Relaxed structures from a DFT study of the aqueous cleavage of the Si-N bond of SiF3-NHBH2 (a cluster model of SiBN) by HF2⁻; 3 further explicit waters

They can include metastable forms and fragments. Learned potentials proposed many of the starting structures.

The reactants' complex (1 B, 5 F, 10 H, 1 N, 3 O and 1 Si atoms, charge -1, singlet), relaxed in B3LYP-D4 in a continuum of water:
21
pbc="F F F"
B 1.966 0.589 0.555
N 0.72 1.213 0.321
Si 0.4 2.297 -0.925
F 1.606 3.306 -1.163
F -0.887 3.171 -0.609
F 0.156 1.627 -2.348
F -1.504 0.403 1.856
F -0.965 -1.745 2.435
O -2.463 0.244 -0.713
O 0.497 -2.726 0.402
O -0.569 -1.506 -1.821
H 2.903 0.85 -0.16
H 2.074 -0.191 1.468
H -0.073 0.951 0.933
H -1.231 -0.715 2.172
H -2.199 0.298 0.229
H -1.809 -0.371 -1.113
H 1.408 -2.435 0.558
H -0.012 -2.377 1.171
H 0.123 -0.949 -2.21
H -0.141 -1.933 -1.038

The products' complex (1 B, 5 F, 10 H, 1 N, 3 O and 1 Si atoms, charge -1, singlet), relaxed in B3LYP-D4 in a continuum of water:
21
pbc="F F F"
B -0.099 0.26 3.01
N -1.089 -0.204 2.157
Si 0.017 1.593 -1.369
F -1.101 2.339 -2.369
F 1.284 2.542 -1.941
F -0.226 2.667 -0.09
F -1.165 0.556 -0.721
F 0.392 0.398 -2.525
O -0.18 -2.252 -2.31
O 1.015 -1.844 0.112
O 1.298 0.714 -0.249
H 0.755 1.01 2.589
H -0.09 -0.085 4.17
H -1.161 0.062 1.173
H 0.368 -1.906 0.833
H -0.092 -1.289 -2.478
H -1.836 -0.821 2.466
H -1.135 -2.417 -2.283
H 1.189 -0.291 -0.118
H 0.529 -2.13 -0.703
H 1.327 1.095 0.646

An intermediate (1 B, 5 F, 10 H, 1 N, 3 O and 1 Si atoms, charge -1, singlet), relaxed in B3LYP-D4 in a continuum of water:
21
pbc="F F F"
B -1.823 -0.893 1.467
N -1.157 -1.059 0.242
Si 0.108 -2.139 -0.282
F 1.693 -1.693 -0.182
F -0.211 -3.578 -0.998
F 0.071 -1.422 -1.852
F 0.245 -2.909 1.202
F -1.179 2.349 -0.891
O 0.283 2.185 1.476
O 2.347 1.124 -0.044
O 0.579 1.237 -2.09
H -2.675 -0.036 1.55
H -1.566 -1.578 2.425
H -1.462 -0.419 -0.49
H -0.443 1.863 -1.437
H -0.12 1.552 2.089
H -0.355 2.259 0.736
H 2.313 0.156 0.053
H 1.678 1.463 0.599
H 1.323 1.254 -1.426
H 0.35 0.283 -2.148

An intermediate (1 B, 5 F, 10 H, 1 N, 3 O and 1 Si atoms, charge -1, singlet), relaxed in B3LYP-D4 in a continuum of water:
21
pbc="F F F"
B 0.807 0.014 -2.523
N -0.175 0.675 -1.662
Si 0.581 1.909 -0.305
F 1.186 2.945 0.83
F 1.327 2.681 -1.518
F -0.95 2.29 0.055
F 1.294 0.628 0.369
F -1.511 -1.047 -0.195
O -1.856 -0.038 2.17
O 0.453 -2.635 0.43
O 0.434 -1.46 3.008
H 1.435 -0.902 -2.067
H 0.973 0.415 -3.643
H -0.841 1.233 -2.206
H -0.725 -0.03 -1.076
H -1.761 -0.391 1.24
H -1.782 0.923 2.083
H 1.199 -2.354 -0.122
H -0.302 -2.045 0.15
H 0.561 -1.923 2.151
H -0.347 -0.889 2.83

An intermediate (1 B, 5 F, 10 H, 1 N, 3 O and 1 Si atoms, charge -1, singlet), relaxed in B3LYP-D4 in a continuum of water:
21
pbc="F F F"
B 0.012 -2.605 1.437
N 0.168 -1.396 2.099
Si 0.186 0.303 1.508
F -0.848 0.901 2.711
F 1.186 0.059 0.172
F 1.521 0.748 2.45
F -1.181 0.115 0.476
F 0.417 2.667 -1.707
O 0.36 0.793 -3.178
O -1.233 -0.941 -1.981
O 0.19 2.204 0.885
H -0.16 -2.641 0.236
H 0.047 -3.652 2.055
H 0.314 -1.465 3.106
H -1.207 -0.609 -1.054
H 1.246 0.403 -3.259
H 0.406 1.836 -2.352
H -0.87 -1.838 -1.931
H -0.218 0.083 -2.76
H -0.593 2.696 1.181
H 0.258 2.339 -0.095
